Simulation summary

When the reaction H2(g) + Cl* → H* + HCl(g) (exchange with a surface group; the two bonds swap partners) at a surface Si atom on 2×1-reconstructed 3C-SiC(001) surface, otherwise fully H-terminated (neighbouring Si site occupied by H, cell area 1.52 nm²) is calculated with rev-vdW-DF2//r2SCAN+rVV10 (remark: not checked against measurements), the forward reaction barrier from the adsorbed state is 2.04 eV, the E$_{TS}$ relative to separated reactants is 2.00 eV and the E$_{b}$,rev referenced to the adsorbed products is 1.35 eV. When the reaction SiCl4(g) → SiCl3* + Cl* (dissociative adsorption) at neighbouring atoms of two dimers in one row (bare Si and bare Si) on otherwise H-passivated Si(001)-2×1 surface (slab model with a 2.36 nm² lateral cell) is calculated with r2SCAN+rVV10 (remark: this method missed its lab check on barriers), the forward reaction barrier from the adsorbed state is 0.46 eV, the E$_{TS}$ relative to separated reactants is 0.09 eV, the reverse activation energy is 2.71 eV and the maximum uphill energy along the reaction pathway, from any state to any later one is 0.46 eV.